Simulation summary

Crystal & Symmetry & Functional & Remark & Formation energy from the elements [eV atom⁻¹] & experiment \\
\hline
CuAl & #123 & DFT-r2SCAN & doubtful: it includes the strain energy of another functional's geometry & -0.16 & CuAl (η2, C2/m): formation enthalpy -39.9 kJ/mol \\